First-principles data

| compound | symmetry | theory | mean distance from the Se site to its 3 nearest neighbours [Å] |
|---|---|---|---|
| K<sub>2</sub>RbSc<sub>3</sub>Se<sub>6</sub> | Cm | DFT (r2SCAN) | 2.743 |